First-principles data

Within the study of adsorption in HSE06+D4 (starting from r²SCAN's structures), Fe4O9Sb2 (100) (Pbam) (slab: large) is found to have a H adsorption energy (HSE06+D4) of -0.93 eV.

Within the study of adsorption in HSE06+D4 (starting from r²SCAN's structures), the (100) surface of Hf6Ge5 (Ibam) is found to have a H adsorption energy (HSE06+D4) of -1.13 eV.